## a-InGaZnO$_4$ cooled at a rate of 3 × 10¹² K/s, Zn atom (neighbours O at 1.90, 1.94, 1.99 and 2.33 Å; H at 1.81 Å; nearest metal Zn at 2.78 Å; 1.81 Å from the defect) at interstitial H (charge 0; as H on metal; nearest metals Zn at 1.8 Å, Zn at 2.1 Å, In at 2.6 Å, Zn at 2.8 Å and In at 3.1 Å)
HSE06 on r²SCAN geometries results
remark: a learned potential made the glass; the structure isn't a minimum in HSE06; the isotropic part lacks core polarization; this form is never the stable one in HSE06
isotropic ⁶⁷Zn hyperfine coupling: -30.3 MHz
principal ⁶⁷Zn hyperfine value (smallest in size): -10.6 MHz
principal ⁶⁷Zn hyperfine value (middle in size): -39.2 MHz
principal ⁶⁷Zn hyperfine value (largest in size): -41.0 MHz